{"formula": "α-cristobalite SiO2(101) with 4.9 single silanols per nm²", "case": "band of the Si-O stretch of O bonded to Hf and Si (mixed with the Hf-O stretch of O bonded to Hf and Si; one mode per cell) at the reacting site after the step O-Hf(OMe)3* + H2O → O-Hf(OH)(OMe)2* + MeOH (earlier: Hf(OMe)4 monomer binds at O-H and loses OMe as MeOH), 1.6 nm² cell", "xc": "rev-vdW-DF2", "remark": "the product may have lower forms", "mean bond distance of the stretching bonds [Å]": 1.617}